Task: estimate the LDA result for LiYS$_{2}$ (I4$_{1}$/amd, No. 141) ((001)-plane biaxial strain: +0.8%).
Answer: energy difference ΔE with respect to the unstrained lattice 1.375 meV per atom and mean in-plane stress (negative in compression) 1.489 GPa